Calculations on the gas-phase reaction Si(OCH3)3(CH2CH2CH3) + Si(O)(OSiH3)3 → Si(OCH3)3(CH2CHCH3) + Si(OH)(OSiH3)3 (second reactant: a molecular model of a non-bridging oxygen, which is an Si-O radical; surface modeled: silica) with PW6B95-D3(BJ)//ωB97X-D3(BJ) (remark: not checked against measurements) yield a 298 K reaction enthalpy of -106.6 kJ mol⁻¹.

Calculations on oxygen vacancy with 2 incorporated hydrogen atoms near the interface of amorphous Al2O3 on amorphous InGaZn4O7 (1.0 Å into the amorphous InGaZn4O7 from interface 1) with r2SCAN meta-GGA (remark: one site in one model; one charge is only metastable; the same calculation in HSE06 missed its lab check) yield an E_t − E_v (+2/+1), a-InGaZn4O7 of 3.96 eV.

With HSE06 hybrid DFT, we obtain for the Vac_O–Vac_Al pair in sapphire (aluminium oxide) (in its lowest form at each charge) (remark: the supercell may bias an open shell's anisotropy; not checked against measurements) an ε(+1/0) − E_VBM at ΔV/V = -1.5% (hydrostatic) of 1.214 eV, an ε(+1/0) − E_VBM at ΔV/V = +1.5% (hydrostatic) of 1.246 eV, a defect level E(+1/0) − E_v, (001) biaxial strain of -2% of 1.110 eV, a defect level E(+1/0) − E_v, (001) biaxial strain of +2% of 1.121 eV, a Fermi level above E_V at which the stable charge state changes between +1 and 0, for the lowest-energy defect orientation at -1% strain under uniaxial stress along [100] of 1.194 eV and a Fermi level above E_V at which the stable charge state changes between +1 and 0, for the lowest-energy defect orientation at +1% strain under uniaxial stress along [100] of 1.195 eV.

Calculations on an antiparallel bilayer of GaS in AbbA CbbC stacking (sites lettered from the bottom, anions in capitals) with r2SCAN+rVV10 yield a d_int (distance between the layers' facing atomic planes) of 3.187 angstrom, an in-plane rigid-layer mode frequency of 15.7 cm^-1 and a layer-breathing phonon frequency with the layers treated as rigid of 28.5 cm^-1.